| Formula | System | Functional | Remark | Result |
|---|---|---|---|---|
| reaction Ir(MeCp)(chd)* → Ir(chd)* + (MeCp)* on Ir(211) precovered with 1.6 (MeCp) per nm² | 1.82 nm² cell, chd: 1,3-cyclohexadiene | harmonic transition-state theory on optB88-vdW//rev-vdW-DF2 | the same calculation in rev-vdW-DF2 missed its lab check on clean surfaces' barriers; may be too fast, as any rise to the separated fragments isn't counted | log10 of the reaction probability per collision from the gas (300 °C, if the layer doesn't block it) 0.0 |
| AlH(CH3)2* ⟶ AlH(CH3)* + CH3* on Al/Ir-terminated IrAl(110) with an Cl areal density of 7.8 atoms per nm² | 1.02 nm² surface supercell | harmonic transition-state theory on r2SCAN+rVV10//rev-vdW-DF2 | the same calculation in rev-vdW-DF2 missed its lab check on clean surfaces' barriers; the saddle has no imaginary mode on a rigid slab; the surface itself rearranges; the layer rearranges into a higher form than its reference, and a lower one may exist; the barrier may be too low, as DFT didn't follow the whole path; any barrier to entering the layer is left out | log10 of the reaction probability per collision from the gas (300 °C, if the layer doesn't block it) 0.0 |
| the reaction SiH3N(CH3)2* → SiH2N(CH3)2* + H* on Si-terminated tetragonal MoSi2(112) precovered with 19.4 Mo per nm² | 1.24 nm² cell | harmonic transition-state theory on optB88-vdW//rev-vdW-DF2 | the same calculation in rev-vdW-DF2 missed its lab check on clean surfaces' barriers; the surface itself rearranges; the layer rearranges into a lower form than its reference; the barrier may be far too high, as the top wasn't joined to the reactant; no saddle, as the path falls straight to the products; may be too fast, as any rise to the separated fragments isn't counted; further bonds break past the saddle | log10 of the reaction probability per collision from the gas (300 °C) 0.0 |
| reaction Ru(acac)2(CO)2* → Ru(acac)(CO)2* + acac* on Al-terminated RuAl(100) precovered with 4.3 C2H5 per nm² | 1.61 nm² cell, acac: acetylacetonate | harmonic transition-state theory on RPBE//rev-vdW-DF2 | any barrier to entering the layer is left out; only an estimate, as no saddle converged; may be too fast, as any rise to the separated fragments isn't counted | log10 of the reaction probability per collision from the gas (300 °C, if the layer doesn't block it) -34.3 |
| reaction SiH3N(CH3)2* → SiH2N(CH3)2* + H* on Si-terminated PtSi(011) (axes b < a < c) precovered with 3.8 PF3 per nm² | 1.58 nm² surface supercell | harmonic transition-state theory on RPBE//rev-vdW-DF2 | counts from the reactant's rearranged layer; any barrier to entering the layer is left out; may be too fast, as any rise to the separated fragments isn't counted | log10 of the reaction probability per collision from the gas (300 °C, if the layer doesn't block it) -17.9 |
| reaction Sc(Me-amd)Cp2* → Sc(CH3NC(CH3)NCH2)Cp2* + H* on Al/Sc-terminated Al3Sc(111) precovered with 10.3 Sc per nm² | 2.03 nm² cell, Me-amd: N,N'-dimethylacetamidinate | harmonic transition-state theory on rev-vdW-DF2 | this method missed its lab check on clean surfaces' barriers; may be too fast, as any rise to the separated fragments isn't counted; further bonds break past the saddle | log10 of the reaction probability per collision from the gas (300 °C) 0.0 |
| reaction AlH3(N(CH3)3)* → AlH3* + N(CH3)3* on Al-terminated γ-TiAl(110) precovered with 19.0 Ti per nm² | 1.37 nm² surface supercell | harmonic transition-state theory on r2SCAN+rVV10//rev-vdW-DF2 | the same calculation in rev-vdW-DF2 missed its lab check on clean surfaces' barriers; the surface itself rearranges; the layer rearranges into a lower form than its reference; the slab's lower magnetic state isn't used; may be too fast, as any rise to the separated fragments isn't counted | log10 of the reaction probability per collision from the gas (300 °C) 0.0 |
| reaction Si2Cl6* → SiCl2SiCl3* + Cl* on Ni-terminated δ-Ni2Si(100) (axes b < a < c) precovered with 3.8 Cl per nm² | 1.05 nm² surface supercell | harmonic transition-state theory on optB88-vdW//rev-vdW-DF2 | the same calculation in rev-vdW-DF2 missed its lab check on clean surfaces' barriers; the layer rearranges into a higher form than its reference, and a lower one may exist; any barrier to entering the layer is left out; DFT didn't follow the whole path; may be too fast, as any rise to the separated fragments isn't counted | log10 of the reaction probability per collision from the gas (300 °C, if the layer doesn't block it) 0.0 |
| reaction IrCl(CO)3* → IrCl(CO)2* + CO* on Si-terminated IrSi(011) (axes b < a < c) precovered with 19.1 Ir per nm² | 1.57 nm² surface supercell | harmonic transition-state theory on rev-vdW-DF2 | this method missed its lab check on clean surfaces' barriers; may be too fast, as any rise to the separated fragments isn't counted | log10 of the reaction probability per collision from the gas (300 °C) 0.0 |
| the reaction Si3H8* → SiH3SiHSiH3* + H* on Ni/Si-terminated NiSi(111) precovered with 1.9 dmap per nm² | 1.54 nm² cell, dmap: 1-dimethylamino-2-propoxide | harmonic transition-state theory on optB88-vdW//rev-vdW-DF2 | the same calculation in rev-vdW-DF2 missed its lab check on clean surfaces' barriers; the layer has a lower arrangement that the search missed; any barrier to entering the layer is left out | log10 of the reaction probability per collision from the gas (300 °C, if the layer doesn't block it) -0.1 |
| dissociation of adsorbed CoH(PF3)4 into adsorbed Co(PF3)4 and H on N(CH3)2-precovered Co/Si-terminated CoSi(100) (2.6 N(CH3)2/nm²) | 1.56 nm² surface supercell | harmonic transition-state theory on r2SCAN+rVV10//rev-vdW-DF2 | the same calculation in rev-vdW-DF2 missed its lab check on clean surfaces' barriers; the slab's lower magnetic state isn't used; may be too fast, as any rise to the separated fragments isn't counted | log10 of the reaction probability per collision from the gas (300 °C, if the layer doesn't block it) -2.6 |
| the reaction Ru(cymene)(chd)* → Ru(cyclo[C(C(CH3)2)CHCHC(CH3)CHCH])(chd)* + H* on Ru(0001) precovered with 7.5 O per nm² | 1.59 nm² cell, chd: 1,3-cyclohexadiene, cymene: p-cymene | harmonic transition-state theory on RPBE//rev-vdW-DF2 | any barrier to entering the layer is left out; may be too fast, as any rise to the separated fragments isn't counted | log10 of the reaction probability per collision from the gas (300 °C, if the layer doesn't block it) -16.8 |
| *CH3CH2I → *C2H5 + *I on CH2CHCH2*-precovered Mo(110), 2.7 CH2CHCH2* nm⁻² | 1.12 nm² surface supercell | harmonic transition-state theory on RPBE//rev-vdW-DF2 | any barrier to entering the layer is left out | log10 of the reaction probability per collision from the gas (300 °C, if the layer doesn't block it) -5.2 |
| the reaction Si3H8* → SiH3SiH2SiH2* + H* on Si-terminated CoSi2(111) precovered with 4.0 (Cp) per nm² | 1.49 nm² cell | harmonic transition-state theory on RPBE//rev-vdW-DF2 | the layer has a lower arrangement that the search missed | log10 of the reaction probability per collision from the gas (300 °C, if the layer doesn't block it) -24.5 |
| the reaction Cu(hfac)(cod)* → Cu(cyclo[CH2CH2CHCHCH2CHCHCH])(hfac)* + H* on Al-terminated θ-CuAl2(001) precovered with 1.6 hfac per nm² | 1.83 nm² cell, cod: 1,5-cyclooctadiene, hfac: hexafluoroacetylacetonate | harmonic transition-state theory on r2SCAN+rVV10//rev-vdW-DF2 | the same calculation in rev-vdW-DF2 missed its lab check on clean surfaces' barriers; the barrier may be far too high, as the path may not begin at the reactant's lowest pose; the surface itself rearranges; the layer rearranges into a higher form than its reference, and a lower one may exist; the barrier may be too low, as DFT didn't follow the whole path; may be too fast, as any rise to the separated fragments isn't counted | log10 of the reaction probability per collision from the gas (300 °C, if the layer doesn't block it) 0.0 |
| SiH3Cl(ads) → SiH2Cl(ads) + H(ads) over O-precovered (13.4 per nm²) Ru/Si-terminated RuSi(110) of the CsCl type | 0.97 nm² surface supercell | harmonic transition-state theory on r2SCAN+rVV10//rev-vdW-DF2 | the same calculation in rev-vdW-DF2 missed its lab check on clean surfaces' barriers; the layer has a lower arrangement that the search missed; the surface itself rearranges; counts from the reactant's rearranged layer; may include a further rebuilding of the surface; may be too fast, as any rise to the separated fragments isn't counted | log10 of the reaction probability per collision from the gas (300 °C, if the layer doesn't block it) -14.6 |
| Rh(CH2CHCH2)3* dissociation to Rh(CH2CHCH2)2* + CH2CHCH2* on CH2CHCH2-precovered Rh(111) (3.2 CH2CHCH2 nm⁻²) | 1.57 nm² surface supercell | harmonic transition-state theory on RPBE//rev-vdW-DF2 | only an estimate, as no saddle converged; may be too fast, as any rise to the separated fragments isn't counted | log10 of the reaction probability per collision from the gas (300 °C, if the layer doesn't block it) -34.7 |
| surface reaction SiHCl3_ad → SiCl3_ad + H_ad on Si-terminated TaSi2(10-12) in the presence of 7.9 coadsorbed Br per nm² | 1.53 nm² surface supercell | harmonic transition-state theory on RPBE//rev-vdW-DF2 | the layer has a lower arrangement that the search missed; the barrier may be too high, as the path starts above the reactants' lowest state; the surface itself rearranges; the layer rearranges into a higher form than its reference, and a lower one may exist; may include a further rebuilding of the surface; may be too fast, as any rise to the separated fragments isn't counted | log10 of the reaction probability per collision from the gas (300 °C, if the layer doesn't block it) -30.4 |
| SiH2Cl2* → SiH2Cl* + Cl* on the Si-terminated NbSi2(10-12) surface with 3.9 N(CH3)2/nm² preadsorbed | 1.53 nm² surface supercell | harmonic transition-state theory on rev-vdW-DF2 | this method missed its lab check on clean surfaces' barriers; the barrier may be far too high, as the path may not begin at the reactant's lowest pose; the layer rearranges into a higher form than its reference, and a lower one may exist; getting through the layer probably has a higher barrier; the saddle is mainly another motion than the bond's breaking; further bonds break past the saddle | log10 of the reaction probability per collision from the gas (300 °C, if the layer doesn't block it) -4.3 |
| reaction TiCpCl3* → Ti(cyclo[CCHCHCHCH])Cl3* + H* on Al-terminated Al3Ti(110) precovered with 17.1 H per nm² | 1.4 nm² surface supercell | harmonic transition-state theory on optB88-vdW//rev-vdW-DF2 | the same calculation in rev-vdW-DF2 missed its lab check on clean surfaces' barriers; the surface itself rearranges; the layer rearranges into a higher form than its reference, and a lower one may exist; the search may have missed a lower arrangement of the layer; any barrier to entering the layer is left out; may be too fast, as any rise to the separated fragments isn't counted | log10 of the reaction probability per collision from the gas (300 °C, if the layer doesn't block it) -3.8 |
| the reaction Ti(N(CH3)2)2Cl2* → Ti(N(CH3)2)2Cl* + Cl* on Si-terminated C54-TiSi2(111) precovered with 3.7 N(CH3)2 per nm² | 1.36 nm² cell | harmonic transition-state theory on RPBE//rev-vdW-DF2 | the saddle has no imaginary mode on a rigid slab; the surface itself rearranges; the layer rearranges into a higher form than its reference, and a lower one may exist; may be too fast, as any rise to the separated fragments isn't counted | log10 of the reaction probability per collision from the gas (300 °C, if the layer doesn't block it) -44.5 |
| Br loss from MoBr4* to give MoBr3* and Br* on the Si-terminated (110) facet of Mo3Si already carrying 8.9 Si adatoms per nm² | 1.35 nm² surface supercell | harmonic transition-state theory on optB88-vdW//rev-vdW-DF2 | the same calculation in rev-vdW-DF2 missed its lab check on clean surfaces' barriers; the saddle has no imaginary mode on a rigid slab; may be too fast, as any rise to the separated fragments isn't counted | log10 of the reaction probability per collision from the gas (300 °C) 0.0 |
| WBr5* → WBr4* + Br* step on Si-terminated t-WSi2(112) at a N(CH3)2 precoverage of 3.2 nm⁻² | 1.24 nm² surface supercell | harmonic transition-state theory on RPBE//rev-vdW-DF2 | the barrier may be too high, as the path starts above the reactants' lowest state; the surface itself rearranges; the layer rearranges into a higher form than its reference, and a lower one may exist; may be too fast, as any rise to the separated fragments isn't counted | log10 of the reaction probability per collision from the gas (300 °C, if the layer doesn't block it) -26.5 |
| the reaction Al(CH3)3* → Al(CH3)2* + CH3* on Pt(111) | - | harmonic transition-state theory on r2SCAN+rVV10//rev-vdW-DF2 | the same calculation in rev-vdW-DF2 missed its lab check on barriers; a reactant or product has no intact minimum; further bonds break past the saddle | log10 of the reaction probability per collision from the gas (300 °C) 0.0 |
| the reaction Rh(CH2CHCH2)(CO)2* → Rh(CH2CHCH)(CO)2* + H* on Al/Rh-terminated RhAl(110) precovered with 2.0 CH3CH(CH2)CH3 per nm² | 1.01 nm² cell | harmonic transition-state theory on RPBE//rev-vdW-DF2 | the barrier may be too high, as the path starts above the reactants' lowest state; may be too fast, as any rise to the separated fragments isn't counted | log10 of the reaction probability per collision from the gas (300 °C, if the layer doesn't block it) -6.3 |